DFT results

At the transition-state theory on rev-vdW-DF2//r²SCAN+rVV10 level, ethanethiol adsorbed on amorphous Si3N4 with 4.3 NH2 and 4.3 NH per 100 Å² of surface (in-plane cell area 1.16 nm²) (remark: not checked against measurements; one patch of a glass that a learned potential made; the slab has a lower form) shows an Arrhenius activation energy for molecular desorption (250 °C) of 0.52 eV, a log10 of the first-order rate constant for molecular desorption in s⁻¹ at 150 °C of 10.3, a log10 of the first-order rate constant for molecular desorption in s⁻¹ at 250 °C of 11.5, a log10 of the first-order rate constant for molecular desorption in s⁻¹ at 350 °C of 12.3 and a log10 of the first-order rate constant for molecular desorption in s⁻¹ at 450 °C of 12.8.

According to ωB97X-D3(BJ), the reactant complex of the gas-phase ligand exchange SiH3N(CH3)2 + Zn(C2H5)2 → SiH3CH2CH3 + Zn(N(CH3)2)(C2H5) (2S+1 = 1) has a zinc–nitrogen distance for the bond that the reaction forms of 2.34 Å and a MBO(Zn–N) for the bond formed during the reaction of 0.16.